HSE06 on r2SCAN geometries run on InGaZnO4 in the amorphous phase, O atom (bonded to 3 In and 1 Zn; 3.28 Å from the defect) at an O vacancy holding one H (charge +1; as H on metal; the missing O was bonded to 1 Ga and 3 Zn; nearest metals Zn at 1.8 Å, Zn at 1.9 Å, Zn at 2.6 Å, Ga at 3.0 Å and In at 3.4 Å) (remark: such values missed their lab check; a learned potential made the glass) finished: quadrupole coupling C_Q of ¹⁷O = -3.39 MHz
HSE06 on r2SCAN geometries run on amorphous In-Ga-Zn-O (In:Ga:Zn = 3:1:2), O atom (bonded to 1 In and 3 Zn at 1.89 to 2.15 Å), undefected host, quenched structure no. 1 (remark: such values missed their lab check; a learned potential made the glass) finished: quadrupole coupling C_Q of ¹⁷O = 0.48 MHz
LAK on r2SCAN geometries run on amorphous In-Ga-Zn-O (In:Ga:Zn = 1:3:2), O atom (bonded to 1 In, 1 Ga and 2 Zn at 1.95 to 2.20 Å), undefected host, quenched structure no. 3 (remark: such values missed their lab check; a learned potential made the glass) finished: quadrupole coupling C_Q of ¹⁷O = -1.95 MHz
HSE06 on r2SCAN geometries run on amorphous In-Ga-Zn-O (In:Ga:Zn = 2:1:1), O atom (bonded to 1 In, 1 Ga and 2 Zn; 3.15 Å from the defect) at an O vacancy holding one H (charge -1; as H on metal; the missing O was bonded to 1 In, 1 Ga and 1 Zn; nearest metals Zn at 1.9 Å, In at 2.2 Å, Ga at 2.4 Å, Ga at 3.0 Å and Ga at 3.4 Å) (remark: such values missed their lab check; a learned potential made the glass; metals trap two of the electrons, and in HSE06 such forms are almost never as stable as charge +1; includes a lasting rearrangement of the glass) finished: quadrupole coupling C_Q of ¹⁷O = -2.59 MHz
HSE06 on r2SCAN geometries run on amorphous In-Ga-O with In:Ga = 1:1, O atom (bonded to 4 In; 2.82 Å from the defect) at interstitial H (charge -1; as H on metal; nearest metals In at 1.8 Å, Ga at 2.3 Å, Ga at 2.9 Å, In at 3.0 Å and Ga at 3.2 Å) (remark: such values missed their lab check; a learned potential made the glass; usually not the lowest form at this charge; the sign means little, as η is near 1) finished: quadrupole coupling C_Q of ¹⁷O = -2.62 MHz
HSE06 on r2SCAN geometries run on amorphous In-Ga-Zn oxide (In:Ga:Zn = 4:2:3), O atom (of a hydroxyl; neighbours In at 2.11 Å (which has 6 O), Zn at 2.17 Å (5 O), In at 2.27 Å (6 O); H at 1.003 Å; 1.0 Å from the defect) at interstitial H (charge -1; as a hydroxyl; nearest metals In at 2.6 Å, In at 2.8 Å, Zn at 2.8 Å, In at 2.9 Å and Zn at 3.0 Å) (remark: such values missed their lab check; a learned potential made the glass; it may ionize in a larger cell; metals trap two of the electrons, and in HSE06 such forms are almost never as stable as charge +1) finished: quadrupole coupling C_Q of ¹⁷O = -4.55 MHz, field-gradient asymmetry η = 0.38
LAK on r2SCAN geometries run on amorphous In-Ga-Zn-O (In:Ga:Zn = 3:2:1), O atom (bonded to 2 In and 1 Ga; 2.83 Å from the defect) at an O vacancy holding one H (charge +1; as H on metal; the missing O was bonded to 3 In and 1 Ga; nearest metals In at 1.9 Å, In at 2.2 Å, In at 2.6 Å, Ga at 2.7 Å and In at 3.8 Å) (remark: such values missed their lab check; a learned potential made the glass) finished: quadrupole coupling C_Q of ¹⁷O = 4.93 MHz
HSE06 on r2SCAN geometries run on amorphous In-Ga-Zn oxide (In:Ga:Zn = 1:1:2), O atom (bonded to 1 Ga and 2 Zn at 1.84 to 1.97 Å), defect-free, quenched sample 3 (remark: such values missed their lab check; a learned potential made the glass) finished: quadrupole coupling C_Q of ¹⁷O = 6.39 MHz
LAK on r2SCAN geometries run on amorphous In-Ga-Zn oxide (In:Ga:Zn = 10:1:1), O atom (bonded to 2 In and 1 Zn; 3.17 Å from the defect) at an O vacancy holding two H (charge +2; as one H on metal and a hydroxyl; the missing O was bonded to 3 In; nearest metals In at 1.8 Å, In at 2.3 Å, In at 2.3 Å, In at 3.2 Å and In at 3.6 Å) (remark: such values missed their lab check; a learned potential made the glass) finished: quadrupole coupling C_Q of ¹⁷O = 3.69 MHz
DFT-r2SCAN run on amorphous Ga-Zn-O with Ga:Zn = 1:1, O atom (bonded to 1 Ga and 3 Zn at 1.95 to 2.15 Å), undefected host, quenched structure no. 1 (remark: such values missed their lab check; a learned potential made the glass) finished: quadrupole coupling C_Q of ¹⁷O = -1.92 MHz, field-gradient asymmetry η = 0.82
HSE06 on r2SCAN geometries run on amorphous In-Ga-Zn-O (In:Ga:Zn = 1:3:6), O atom (bonded to 2 In and 2 Zn; 2.76 Å from the defect) at an O vacancy (charge +2; the missing O was bonded to 1 In and 2 Zn; nearest metals In at 2.3 Å, Zn at 2.6 Å, Zn at 2.9 Å, Zn at 2.9 Å and Zn at 3.1 Å) (remark: such values missed their lab check; a learned potential made the glass) finished: quadrupole coupling C_Q of ¹⁷O = -4.61 MHz
HSE06 on r2SCAN geometries run on Ga2O3 in the amorphous phase, O atom (bonded to 3 Ga; 3.86 Å from the defect) at interstitial H (charge +1; as a hydroxyl; nearest metals Ga at 2.4 Å, Ga at 2.5 Å, Ga at 2.6 Å, Ga at 2.7 Å and Ga at 3.2 Å) (remark: such values missed their lab check; a learned potential made the glass) finished: quadrupole coupling C_Q of ¹⁷O = 4.63 MHz
LAK on r2SCAN geometries run on amorphous In-Ga-Zn oxide (In:Ga:Zn = 2:3:1), O atom (bonded to 2 Ga; to 2 Ga and 1 Zn without the defect; 2.67 Å from the defect) at interstitial H (charge -1; as H on metal; nearest metals Ga at 1.6 Å, Zn at 1.7 Å, Ga at 2.5 Å, Ga at 3.0 Å and In at 3.0 Å) (remark: such values missed their lab check; a learned potential made the glass; usually not the lowest form at this charge; includes a lasting rearrangement of the glass) finished: quadrupole coupling C_Q of ¹⁷O = 4.27 MHz
HSE06 on r2SCAN geometries run on amorphous In-Zn oxide (In:Zn = 1:3), O atom (bonded to 1 In and 3 Zn; 3.09 Å from the defect) at interstitial H (charge -1; as H on metal; nearest metals Zn at 1.6 Å, Zn at 1.9 Å, In at 2.9 Å, Zn at 3.0 Å and Zn at 3.0 Å) (remark: such values missed their lab check; a learned potential made the glass; usually not the lowest form at this charge) finished: quadrupole coupling C_Q of ¹⁷O = 3.50 MHz
HSE06 on r2SCAN geometries run on amorphous In-Ga-Zn-O (In:Ga:Zn = 1:1:4), O atom (bonded to 2 In and 2 Zn; to 2 In and 1 Zn without the defect; 2.69 Å from the defect) at interstitial H (charge -1; as H on metal; nearest metals Zn at 1.7 Å, In at 1.9 Å, Zn at 2.5 Å, In at 2.9 Å and Zn at 3.2 Å) (remark: such values missed their lab check; a learned potential made the glass; usually not the lowest form at this charge) finished: quadrupole coupling C_Q of ¹⁷O = -2.15 MHz
LAK on r2SCAN geometries run on amorphous Ga-Zn oxide (Ga:Zn = 1:2), O atom (bonded to 4 Zn at 1.95 to 2.09 Å), defect-free, quenched sample 2 (remark: such values missed their lab check; a learned potential made the glass) finished: quadrupole coupling C_Q of ¹⁷O = -1.84 MHz
LAK on r2SCAN geometries run on amorphous In-Ga-Zn-O (In:Ga:Zn = 5:1:6), O atom (bonded to 1 Ga and 3 Zn; 2.94 Å from the defect) at interstitial H (charge -1; as H on metal; nearest metals Zn at 1.7 Å, Zn at 1.8 Å, Zn at 2.7 Å, Zn at 3.1 Å and Zn at 3.2 Å) (remark: such values missed their lab check; a learned potential made the glass; usually not the lowest form at this charge) finished: quadrupole coupling C_Q of ¹⁷O = -3.41 MHz
DFT-r2SCAN run on amorphous In-Ga-O with In:Ga = 3:1, O atom (bonded to 4 In; 3.42 Å from the defect) at an O vacancy (charge +2; the missing O was bonded to 3 In and 1 Ga; nearest metals In at 2.4 Å, In at 2.4 Å, In at 2.7 Å, Ga at 3.0 Å and Ga at 3.5 Å) (remark: such values missed their lab check; a learned potential made the glass; includes a lasting rearrangement of the glass) finished: quadrupole coupling C_Q of ¹⁷O = -2.11 MHz, field-gradient asymmetry η = 0.65